Calculated properties

r²SCAN gives the CaSn2S5(010) surface (space group P-1) (t_film = 12.8 Å) an electron affinity of 5.08 eV.